{"compound": "SrCu2SiS3Se", "space_group": "P1", "system": "+1.6% biaxial strain in the (001) plane", "method": "r2SCAN", "static dielectric constant": 11}
{"compound": "Al2GaAsP2", "space_group": "I-4m2", "method": "PET-OMAD-S (machine-learned potential)", "mean atomic volume [Å^3/atom]": 21}